Computed values

With r²SCAN, we obtain for molybdenum gallium carbide (Mo₂GaC) (space group R-3m) an average volume per atom of 13.5 Å3/atom.
Calculations on CoAl₈ intermetallic (space group I4/mmm) with GGA-PBEsol (remark: without LO-TO splitting) yield a highest Γ-point phonon frequency of 362 cm⁻¹.
With MACE-MPA-0 (machine-learned potential), we obtain for sodium cadmium lead antimonide (NaCdPbSb) (space group F-43m) an average volume per atom of 28.7 Å3/atom.
With r²SCAN, we obtain for strontium lanthanum lead oxide (SrLa₂PbO₆) (space group R-3) a theoretical band gap Eg of 2.88 eV.
With PET-OMAD-S (machine-learned potential), we obtain for ZrScZn4 (space group P63mc) a lowest Γ-point phonon frequency excluding acoustic modes (imaginary reported as negative) of 88.03 cm⁻¹.
With GGA-PBEsol, we obtain for Ga4 In1 P4 Sb1 (space group Imm2) ((001) plane strained biaxially by -2%) an energy relative to the unstrained structure of 7.024 meV atom⁻¹ and a direction-averaged in-plane stress σip (positive for tension) of -2.464 GPa.
With mTASK, we obtain for CdHg3Zn3Se7 (space group R3m) a strong-absorption edge at α = 10 × 10⁴ cm⁻¹ of 2.576 eV, a reflectivity at 589 nm of 21.12 %, a real part of the complex refractive index at 589 nm of 2.654, a k at 589 nm of 0.329, a real part of the complex refractive index at 193 nm of 2.357 and a k at 193 nm of 0.835.
With DFT-LDA, we obtain for Se3 Te1 Ti2 (space group P-6m2) (uniaxially strained by +2.4% along [0001], zero transverse strain) a density of electronic states g(E) within roughly 0.4 eV on either side of the Fermi level of 0.673 states/eV per atom.
With HSE06+D3(BJ), we obtain for hafnium tantalum selenide (HfTaSe₄) (space group P-3m1) ((0001) plane strained biaxially by +1.5%, remaining dimensions unchanged) a theoretical band gap Eg of 0.00 eV.
Calculations on A15 V₃Co ((110) plane strained biaxially by -1%) with PET-OMat-S (machine-learned potential) yield an average volume per atom of 12.4 Å3/atom.
Calculations on Bi2 Ge1 Mg1 (space group P4/mmm) (at the lattice parameters of MgSnBi₂) with GGA-PBEsol (remark: doubtful) yield a density of electronic states g(E) within roughly 0.2 eV on either side of the Fermi level of 0.534 states/eV per atom and a Fermi-surface average of vF of 8.637 10⁵ m/s.
With GGA-PBEsol, we obtain for Ga2 O7 Si2 (space group C2/m) (at the lattice parameters of In₂Si₂O₇) a lowest Γ-point phonon frequency excluding acoustic modes (imaginary reported as negative) of -58.91 cm⁻¹, an average electronic part of the relative permittivity of 3.850 and an isotropically averaged refractive index n(λ → ∞) of 1.962.